DFT results

tetragonal Ca2ZnGa4Al3 in P-4m2 was studied in r²SCAN, where its minimum Ga–Al interatomic distance equals 2.48 Å, its minimum Zn–Ga interatomic distance equals 2.60 Å and its minimum Ca–Ga interatomic distance equals 3.25 Å.
KMn6(P3O10)(P2O7)2 in P21/m was studied in r²SCAN+U, where its minimum P–O interatomic distance equals 1.50 Å, its minimum Mn–O interatomic distance equals 2.10 Å and its minimum K–O interatomic distance equals 2.73 Å.
orthorhombic Nb2RuIr3 in Cmmm was studied in r²SCAN, where its minimum Nb–Ir interatomic distance equals 2.69 Å and its minimum Nb–Ru interatomic distance equals 2.69 Å.
orthorhombic Ho2OsB6 in Pbam was studied in r²SCAN, where its B–B nearest-neighbor distance equals 1.72 Å, its minimum Os–B interatomic distance equals 2.33 Å and its minimum Ho–B interatomic distance equals 2.59 Å.
Within r²SCAN, tetragonal Sc2IrGa2 in P4/mbm is found to have a Ga–Ga nearest-neighbor distance of 2.48 Å, a minimum Ir–Ga interatomic distance of 2.61 Å and a minimum Sc–Ga interatomic distance of 2.67 Å.
Within r²SCAN+rVV10, orthorhombic BaIrBi3 in Pmn21 is found to have a minimum Ir–Bi interatomic distance of 2.65 Å and a minimum Ba–Ir interatomic distance of 3.39 Å.
orthorhombic Ac3RhSe2 in Immm was studied in r²SCAN+rVV10, where its minimum Rh–Ac interatomic distance equals 2.96 Å and its minimum Ac–Se interatomic distance equals 3.17 Å.
Within r²SCAN, tetragonal Hf3Ru4Zn in P4/mmm is found to have a minimum Ru–Zn interatomic distance of 2.67 Å and a minimum Hf–Ru interatomic distance of 2.73 Å.